Compound; Symmetry; Case; Theory; V/N [Å³ per atom]
ordered K0.5Li0.5TaO3; C2, No. 5; biaxial ε_∥ = +2%, (010) plane; SevenNet-0 (machine-learned potential); 14.6